Computed values

formula, symmetry, method, result
LiAg3Pt2O6, "C2/m, no. 12", r2SCAN shifted to the HSE06 gap, "n (λ = 589 nm, E at 8° to c) 2.81; refractive index at 589 nm nearly normal to the bc plane 2.88; refractive index along the b axis at 589 nm 2.88"
BaCeTcN4, "P21/m, no. 11", r2SCAN shifted to the HSE06 gap, "n (λ = 589 nm, E at 37° to c) 2.48; refractive index along the b axis at 589 nm 2.67; refractive index at 589 nm in a direction 21° from the a axis 3.06"